DFT results

At the r2SCAN+rVV10 level, a surface Ru atom (bonded to 9 Ru, and to Ru of the adsorbate; level with the adsorbate-free surface's top heavy atom; one of 3 alike) beside the adsorbed product of the step Ru(EtCp)2 → Ru(EtCp)* + EtCp* on bare Ru(0001) (coverage 0.99 per nm²) (remark: the product may have lower forms) shows a minimum Ru–Ru bond length of 2.58 Å, a largest bond length d(Ru–Ru) of 2.94 Å and a Ru–Ru(adsorbate) bond length of 2.46 Å.